Computed values

We ran DFT-PBE on Sn₃CdO₄ in Cm (remark: doubtful: it includes the strain energy of another functional's geometry) and found that its energy of formation is -1.07 eV per atom. We ran r²SCAN+D3(BJ) on vanadium(III) oxychloride in Pmmn (+0.75% isotropic strain within the (001) plane) and found that its lowest optical phonon at the zone centre (negative if imaginary) is -607.4 cm⁻¹.